Computed values

## fluorinated monoclinic HfO2(-111) surface (18.3 F/nm²), surface Hf atom (bonded to 3 O and 4 F, and to O of the adsorbate; 2.2 Å below the adsorbate-free surface's top heavy atom) beside intact adsorbed O3, coverage 0.76 × 10¹⁴ cm⁻²
PBEsol ΔSCF on r2SCAN+rVV10 geometries results
remark: its lab check passed, but had no case like this; the surface is metastable, as it has a lower form; less sure for a transition metal in a compound
core-level Hf 4f7/2 binding-energy shift (relative to the substrate's own line): 1.01 eV

## quartz (O2Si) (P3_221), B in an interstitial position, overall spin moment 0 μB when the defect charge is +1, 1 μB when it is 0, metastable arrangement when it is +1
HISS results
remark: one charge is never the lowest (negative U); such values missed their lab check
vertical emission energy if radiative (electron capture at charge +1): 1.86 eV
vertical photoionization energy (electron release from charge 0): 5.20 eV
vertical emission energy if radiative (hole capture at charge 0): 3.77 eV
vertical photoionization energy (hole release from charge +1): 7.11 eV